{"compound": "Th4CuAl7H", "space_group": "P3m1, trigonal", "system": "nonmagnetic calculation", "method": "r2SCAN", "ΔEf [eV per atom]": -0.48}
{"compound": "50% ZnTe-alloyed ZnSe:Li (N_Li = 10^16 cm⁻³, T_growth = 1000 °C, anion share = 0.5)", "method": "HSE (33% exact exchange) defect and phase energies in mass action", "common logarithm of the solubility per cubic centimeter": 20.44, "supersaturation of the dopant [eV]": -1.22}
{"compound": "TlHg2TaO6", "space_group": "R-3", "method": "r2SCAN+rVV10", "calculated minimum direct band gap [eV]": 1.16}
{"compound": "TaSe2I2", "space_group": "P-1, triclinic", "method": "HSE06+D3", "calculated minimum direct band gap [eV]": 1.66, "density ρ [g/cm3]": 7.04, "energy relative to the most stable decomposition products [meV per atom]": 16}
{"compound": "Al2H3F3", "space_group": "R-3, rhombohedral", "method": "HSE06", "calculated E_gap [eV]": 4.60}
{"compound": "cubic Laves phase ScAl2", "method": "r2SCAN", "density ρ [g/cm3]": 3.05, "energy relative to the most stable decomposition products [meV per atom]": -52, "E_coh per atom [eV per atom]": 4.27, "N(EF) [per eV per atom]": 0.56, "measured": "density 3.017 g/cm³ (X-ray density)"}
{"compound": "Dy5Pd2Bi", "space_group": "I4/mcm", "method": "r2SCAN", "density ρ [g/cm3]": 9.90, "energy relative to the most stable decomposition products [meV per atom]": 1, "N(EF) [per eV per atom]": 0.72}
{"compound": "YNiGa", "space_group": "Pnma, orthorhombic", "method": "r2SCAN", "volume [Å³ per atom]": 17.8}
{"compound": "Ba2(PO4)I", "space_group": "Pbcm", "method": "r2SCAN", "self-trapped hole (STH) binding energy [eV]": 0.61, "hole polaron level depth (ε_pol − E_VBM) [eV]": 1.81}
{"compound": "Rb3MoHO4", "space_group": "I4/mcm, tetragonal", "method": "r2SCAN", "ΔEf [eV per atom]": -1.83}
{"compound": "SrBr2·2H2O", "space_group": "C2/c, monoclinic", "method": "r2SCAN+rVV10", "volume [Å³ per atom]": 14.5}
{"compound": "GaSe:Be ([Be] = 10^19.9 cm⁻³, growth temperature 900 °C, anion share 1)", "method": "VASP (PBEsol)", "log10 of the free hole concentration p in cm⁻³": 19.63, "log10 of the compensating charge density in cm⁻³": 19.26, "supersaturation of the dopant [eV]": 0.594}
{"compound": "Th2Au", "space_group": "I4/mcm, tetragonal", "method": "PBE", "ΔEf [eV per atom]": -0.43}
{"compound": "BaCaO2", "space_group": "R-3m, rhombohedral", "method": "r2SCAN", "volume [Å³ per atom]": 17.3}
{"compound": "Ag2SeO4 (silver selenate)", "space_group": "Fddd, orthorhombic", "method": "r2SCAN", "ΔEf [eV per atom]": -0.54, "measured": "formation enthalpy -420.5 kJ/mol (298 K)"}
{"compound": "Co2Si-type dinickel germanide", "system": "(100) slab, nonmagnetic calculation", "method": "r2SCAN", "E_surf [J/m2]": 1.37}